Computed values

Crystal; Case; Functional; Remark; Result
C dangling bond (three Si back bonds) near the interface of SiO2 with the polar faces of 4H-SiC; 0.8 Å into the 4H-SiC from interface 2, the C face, (000-1), of 4H-SiC against SiO2, total charge 0, reaction: C• + H2O → C-OH + H; r2SCAN; "one path at one site in one model; the released atom ends up bonded, not free; an end point may not be fully relaxed; the path dips below its start; not checked against measurements"; IS energy referenced to the separated reactants, neutral dangling bond and gas-phase H2O -0.29 eV
Ga dangling bond back-bonded to three N atoms near the interface of SiO2 on the polar faces of GaN; 0.7 Å into the GaN from interface 1, the Ga face, (0001), of GaN against SiO2, total charge 0, reaction: Ga• + H2O → Ga-OH + H; r2SCAN; "one path at one site in one model; the released atom ends up bonded, not free; may include a change elsewhere in the stack; not checked against measurements"; "IS energy referenced to the separated reactants, neutral dangling bond and gas-phase H2O -1.43 eV; transition-state energy, E_TS, with the bare neutral dangling bond and H2O in the gas phase as the energy zero 0.14 eV"
Ga DB (As_2O back-bonded) near Al2O3/GaAs(001) with Ga termination; 0.8 Å into the GaAs from interface 1, the upper cation-terminated (001) face of GaAs against Al2O3, total charge 0, reaction: Ga• + H2O → Ga-OH + H; r2SCAN; "one path at one site in one model; the released atom ends up bonded, not free; an end point may not be fully relaxed; the path dips below its start; not checked against measurements"; IS energy referenced to the separated reactants, neutral dangling bond and gas-phase H2O -0.42 eV
SiO2/Si0.75Ge0.25(001) interface with the Si0.75Ge0.25 strained to Si; Si dangling bond (backed by two Si and one Ge, a centre of the Pb family) near the interface, 0.9 Å into the Si0.75Ge0.25 from interface 1, total charge 0, reaction: Si• + H2O → Si-OH + H; HISS; "one path at one site in one model; the released atom ends up bonded, not free; not checked against measurements"; "IS energy referenced to the separated reactants, neutral dangling bond and gas-phase H2O -0.16 eV; transition-state energy, E_TS, with the bare neutral dangling bond and H2O in the gas phase as the energy zero 0.96 eV"
Si dangling bond back-bonded to two Si and one O near the interface of the HfO2/SiO2/Si(001) stack; 0.6 Å into the Si from interface 1, the upper (001) face of Si against SiO2, total charge 0, reaction: Si• + H2O → Si-OH + H; HISS; "one path at one site in one model; the molecule starts bonded to another atom; the released atom ends up bonded, not free; an end point may not be fully relaxed; not checked against measurements"; IS energy referenced to the separated reactants, neutral dangling bond and gas-phase H2O -1.59 eV